DFT results

We ran ωB97M-V/SMD//B3LYP-D4 on the second transition state in the aqueous oxidation of the Si-Sb bond of SiF3-SbH2 (a cluster model of antimony-doped silicon) by HO2⁻ (3 further explicit waters, etchant at 1 mol/L, multistep oxidation; at this point: Sb-O forms, Si-Sb breaks, O-O breaks and H transfer) and found that its Si(central)–Sb(leaving) Wiberg index is 0.66, its central Si atomic charge (IAO) is 1.77 e and its IAO partial charge of the leaving antimony atom is 0.00 e.